DFT results

formula; space group; system; functional; remark; result
CaZn2F6; P-31m; (10-10) surface, ending in half a plane of CaF2 over Zn, from the bulk band edges; HSE; -; electron affinity (EA) 2.20 eV
Mn5Co3; Cmmm; (110) slab, Co-terminated, with Mn beneath; r²SCAN; -; electron work function 4.16 eV
C14H8AgN5; C2/c; (11-1) surface, ending in 2 H over 2 C; r2SCAN+rVV10; -; calculated surface band gap 1.72 eV
ordered Hf0.75Zr0.25O2; P-1; manganese-for-hafnium substitution (MnHf), 2i position, fractional coordinates 0.22, 0.21, 0.98; r2SCAN with HSE06 band edges; -; "number of unpaired electrons per defect of charge +1 2; number of unpaired electrons per defect of charge 0 3; number of unpaired electrons per defect of charge -1 4; number of unpaired electrons per defect of charge -2 5"
H-LaBO3; P21/m; La vacancy, in the growth that favours it most; r2SCAN with HSE06 band edges; further charges may be stable; midgap formation energy 0.68 eV
β-Ga2O3; C2/m; Zn on Ga's site, site 4i at 0.09 0 0.29; HSE; further charges may be stable; emission linewidth at room temperature for electron capture by the 0 charge state 0.69 eV
Ca4SiN4; P21/c; (10-1) slab, Si-terminated, with N beneath; r²SCAN; -; surface formation energy 1.23 J m-2
wurtzite aluminum nitride; -; aluminum diffusion via vacancies, 3- charge state; r²SCAN; not checked against measurements; E_m (shortest jump, 3.07 Å) 2.47 eV
BaGe3; P63/mmc; Ge migration by the vacancy mechanism, path: the easiest that leads in all three directions; r2SCAN on a learned potential's paths; -; migration energy for three-dimensional diffusion 1.52 eV
cubic K2PtBr6; Fm-3m; (110) surface, ending in 2 Br over K2PtBr2, from the bulk band edges; r2SCAN+rVV10; -; electron affinity (EA) 5.65 eV
YbRu3B2; P6/mmm; (0001) slab, terminated by 3 Ru, with YbB2 beneath; r²SCAN; -; electron work function 4.33 eV
magnesium aluminate spinel; -; migration of the magnesium interstitial, ion charge: 2, path: the easiest; r2SCAN on a learned potential's paths; -; migration energy barrier 0.24 eV
Ti2AsTe2; R-3m; -; r2SCAN+rVV10; -; "monolayer strain on release from the crystal -0.2 %; bulk interlayer spacing 9.64 angstrom; shortest interatomic distance between layers 3.94 angstrom"
zinc blende gallium arsenide; F-43m; copper–magnesium complex (CuGa–MgGa); HSE; -; "binding energy (energy released on pairing) for Fermi level at the valence band maximum 0.02 eV; binding energy (energy released on pairing) for Fermi level in the middle of the gap -0.32 eV; binding energy (energy released on pairing) for Fermi level at the conduction band minimum -0.59 eV; binding energy (energy released on pairing) for neutral pair from neutral constituents 0.02 eV"
YAG (YAG); -; hafnium-for-yttrium substitution (HfY); HSE; further charges may be stable; "(+/0) level relative to the valence band maximum 5.50 eV; (+/0) level's depth below the conduction band minimum 0.81 eV"
X1-lanthanum oxyorthosilicate; -; silicon vacancy (VSi); r2SCAN with HSE06 band edges; further charges may be stable; emission linewidth at room temperature for electron capture by the -3 charge state 0.80 eV